{"formula": "InSc₂YN₄", "sg": "I4̄m2", "xc": "LAK", "theoretical band gap [eV]": 1.37}
{"formula": "Zr₂HfN₃", "sg": "P2/m", "case": "+0.75% biaxial strain in the (001) plane", "xc": "r2SCAN", "theoretical band gap [eV]": 0.00}
{"formula": "ZnPbK₂Br₆", "sg": "P4/mmm", "case": "at 1.5 GPa", "xc": "PBE", "theoretical band gap [eV]": 0.58}
{"formula": "NbN", "sg": "Fm-3m", "xc": "vdW-DF-C09", "theoretical band gap [eV]": 0.00, "experimental value": "band gap 0 eV (δ, cubic, a metal, no gap)"}
{"formula": "Al₂Nb₃Ti₃C₄", "sg": "P3m1", "xc": "LDA", "theoretical band gap [eV]": 0.00}
{"formula": "GeSb₂S₄", "case": "2D sheet", "xc": "r2SCAN+rVV10", "theoretical band gap [eV]": 0.31}
{"formula": "Sn₂Hg₂Ca₃Sr", "sg": "P4̄m2", "case": "+1.5% uniaxial strain along [001]", "xc": "PBE", "theoretical band gap [eV]": 0.16}
{"formula": "GeSi₅N₈", "sg": "I4̄", "case": "at 12 GPa", "xc": "GLLB-SC", "theoretical band gap [eV]": 6.27}